- amorphous InGaZnO4 surface with an OH density of 6.9 nm⁻², etch step HF(g) → F (on 1 In) + H (on 1 O) (HF splitting its H-F bond, starting over Zn and O), surface area of 1.16 nm² per cell: r2SCAN+rVV10 (remark: not checked against measurements; one patch of a glass that a learned potential made; the surface is metastable, as it has a lower form) activation barrier relative to the adsorbed state 0.15 eV, ETS − E_separated reactants -0.67 eV, reverse activation barrier, Ea,rev 0.21 eV
- CF2 adsorbed on α-cristobalite SiO2(101) with 4.9 F per nm², coverage 0.61 per nm², intact: r2SCAN+rVV10 (remark: not checked against measurements; at best metastable, as a reacted form is lower in r2SCAN+rVV10) adsorbate binding energy Eb (more negative = stronger binding) -0.25 eV
- AlMe3 adsorbed on amorphous HfO2 with 6.7 OH per nm², molecular adsorbate, areal density 0.84 nm⁻²: RPA+rSE@PBEsol//r2SCAN+rVV10 (remark: not checked against measurements; one small patch, and a learned potential made the glass; counts from the monomer, though the vapour can be largely dimers; a bond of the surface opens) adsorbate binding energy Eb (more negative = stronger binding) -1.64 eV
- H-terminated Si(001)-(2×1), band of the Si-H stretch of SiH bonded to three Si (one mode per cell) at the reacting site before the step BH3(g) + H* → BH2* + H2(g) (at a surface Ge atom next to Si), in-plane cell area of 2.4 nm²: r2SCAN+rVV10 mean internuclear distance r of the bonds taking part in the stretch 1.492 Å, k∥ (Cartesian, interatomic, along the bond) 16.1 eV/Å²